Calculated properties

| Compound | Space group | System | Theory | Remark | Result | measured |
|---|---|---|---|---|---|---|
| trigonal InSbS3 | P3m1, No. 156 | - | DFT-LDA | - | conduction-band effective mass 0.26 m0 | - |
| hexagonal La-Pd-Au-In compound La12PdAuIn4 | P-62m, No. 189 | - | GGA-PBEsol | - | density of states N(E) averaged over approximately E_F ± 0.4 eV 1.197 states/eV per atom | - |
| cubic Hf-Mn-Co-Rh compound HfMnCoRh | F-43m, No. 216 | - | RPA@PBEsol | doubtful: it includes the strain energy of another functional's geometry | enthalpy of formation -0.45 eV atom⁻¹ | - |
| chalcopyrite AgAlSe2 | - | - | MS0 | - | strong-absorption edge at α = 10 × 10⁴ cm⁻¹ 3.267 eV; optical reflectance for 589 nm light 21.67 %; n at 589 nm 2.736; extinction coefficient κ (λ = 589 nm) 0.114; n at 193 nm 2.528; extinction coefficient κ (λ = 193 nm) 1.521 | refractive index 2.47 (chalcopyrite) |
| rhombohedral In6GaP4As3 | R3m, No. 160 | - | PET-OMAD-S (machine-learned potential) | - | lowest optical phonon frequency at Γ (imaginary shown as negative) 27.50 cm-1 | - |
| orthorhombic ordered Cd0.25Hg0.75Se0.5Te0.5 | Cmm2, No. 35 | - | GGA-PBEsol | without LO-TO splitting | highest optical phonon frequency at Γ 172 cm-1 | - |
| tetragonal Nb-Mo-Ru compound Nb3MoRu2 | P4/mmm, No. 123 | ε_[001] = -1.5%, uniaxial | r²SCAN | - | mean atomic volume 16.0 Å^3/atom | - |
| monoclinic NaSeO2F | P2_1/m, No. 11 | - | vdW-DF-cx | - | calculated bandgap energy 3.07 eV | - |